Relaxed structures from a DFT study of the reaction Ti(N(CH3)2)2Cl2* → Ti(N(CH3)2)2Cl* + Cl* on Al-terminated Al3Ti(110) precovered with 5.0 C2H5 per nm²

They can include metastable forms and reference structures, such as a clean host or a free molecule. Learned potentials proposed many of the starting structures, and made any amorphous part.

A slab (Al66C14H35Ti18), relaxed in rev-vdW-DF2 with the first 48 atoms held:
133
Lattice="10.842 0 0 -2.7105 12.9145 0 0 0 30" pbc="T T F"
Al 1.355 2.152 6
Al 4.066 2.152 6
Al 6.776 2.152 6
Al 9.487 2.152 6
Al -1.355 6.457 6
Al 1.355 6.457 6
Al 4.066 6.457 6
Al 6.776 6.457 6
Al -1.355 10.762 6
Al 1.355 10.762 6
Al 4.066 10.762 6
Al 6.776 10.762 6
Al 0 0 7.355
Ti 2.711 0 7.355
Al 5.421 0 7.355
Ti 8.132 0 7.355
Ti 0 4.305 7.355
Al 2.71 4.305 7.355
Ti 5.421 4.305 7.355
Al 8.132 4.305 7.355
Al 0 8.61 7.355
Ti 2.711 8.61 7.355
Al 5.421 8.61 7.355
Ti 8.131 8.61 7.355
Al 1.355 2.152 8.71
Al 4.066 2.152 8.71
Al 6.776 2.152 8.71
Al 9.487 2.152 8.71
Al -1.355 6.457 8.71
Al 1.355 6.457 8.71
Al 4.066 6.457 8.71
Al 6.776 6.457 8.71
Al -1.355 10.762 8.71
Al 1.355 10.762 8.71
Al 4.066 10.762 8.71
Al 6.776 10.762 8.71
Ti 0 0 10.066
Al 2.711 0 10.066
Ti 5.421 0 10.066
Al 8.132 0 10.066
Al 0 4.305 10.066
Ti 2.71 4.305 10.066
Al 5.421 4.305 10.066
Ti 8.132 4.305 10.066
Ti 0 8.61 10.066
Al 2.711 8.61 10.066
Ti 5.421 8.61 10.066
Al 8.131 8.61 10.066
Al 4.073 2.152 11.325
Al 9.495 2.157 11.327
Al 4.029 6.457 11.34
Al 1.362 10.764 11.32
Al 6.785 10.763 11.332
Al 1.355 6.457 11.384
Al 1.361 2.14 11.482
Al 6.792 2.172 11.491
Al 6.735 6.467 11.454
Al 9.47 6.454 11.452
Al -1.344 10.745 11.493
Al 4.08 10.767 11.469
Ti 8.181 0.012 12.743
Ti -0.013 4.319 12.74
Ti 5.367 4.306 12.732
Ti 8.097 8.594 12.744
Ti 2.685 8.661 12.699
Ti 0.046 12.901 12.749
Al 2.67 4.24 12.904
Al 0.063 0.003 13.025
Al 5.481 0.009 12.975
Al 8.095 4.395 13.01
Al -0.024 8.585 12.953
Al 5.382 8.607 12.992
Al 4.067 2.151 13.923
Al 9.493 2.186 13.914
Al 1.355 10.773 13.916
Al 6.789 10.759 13.924
Al 1.371 6.391 14.043
Al 3.985 6.441 13.963
Al 1.358 2.168 14.339
Al 6.784 2.151 14.341
Al 6.694 6.45 14.299
Al -1.351 6.552 14.319
Al -1.345 10.737 14.346
Al 4.076 10.81 14.331
C 2.675 6.64 15.783
H 3.598 7.249 15.934
H 1.925 7.4 16.089
C 6.325 6.447 16.308
C -1.114 6.479 16.343
H -1.749 9.191 16.315
C -1.28 10.188 16.3
C 1.383 2.08 16.369
C 6.729 2.283 16.363
H -0.364 4.429 16.357
H 3.396 4.671 16.402
H 0.78 9.454 16.428
C 3.999 10.911 16.354
H 2.042 0.006 16.514
H 5.435 5.824 16.501
H 5.366 8.416 16.454
H 0.282 0.202 16.572
H 6.904 3.349 16.591
H -0.171 6.996 16.597
H 3.138 11.563 16.587
H 4.569 2.414 16.693
H 2.326 2.523 16.726
C 2.679 5.439 16.733
H 3.729 9.914 16.745
H 5.534 12.442 16.66
H 5.201 0.762 16.797
H 7.592 1.729 16.769
H 0.573 2.714 16.761
H 8.772 4.55 16.756
H 1.693 4.959 16.773
H 7.158 5.902 16.778
H 8.936 7.075 16.823
H 7.085 8.431 16.834
C 1.236 0.654 16.892
C 9.743 5.052 16.89
C 6.167 7.831 16.937
H 6.131 10.786 16.861
H -1.959 10.856 16.856
C 5.434 1.814 17.03
C 0.092 10.128 16.971
H 0.579 11.117 17.009
C 5.262 11.443 17.039
H 2.953 5.736 17.759
H 1.266 0.609 17.995
H -0.855 5.013 17.966
H 5.929 7.779 18.014
H 0.035 9.754 18.009
H 5.472 1.905 18.129
H 5.141 11.524 18.134
